DFT results

* Ru(0001)-(2×2) with 0.25 ML of O in hcp sites, C atom (in C10H9Ru; bonded to 2 C and Ru, and to 3 Ru of the surface) of the adsorbed product of the step RuCp2 → C10H9Ru* + H* (RuCp2 dissociates at a C-H bond of a ring), θ = 0.99 nm⁻²: PBEsol ΔSCF on r2SCAN+rVV10 geometries (remark: its lab check passed, but had no case like this; the product may have lower forms) core-level C 1s binding energy (from the Fermi level, calibrated to one measured line) 284.57 eV
* N_O in amorphous In-Ga-Zn-O (In:Ga:Zn = 4:1:1), parent site O, CN = 4: Ga (1.98 Å), In (2.11, 2.23, 2.43 Å): HISS (remark: a learned potential made the glass; not checked against measurements, and a related check on crystals missed; one site in one model) transition level below conduction band (+1/-1) 0.95 eV, transition level above valence band (+1/-1) 2.30 eV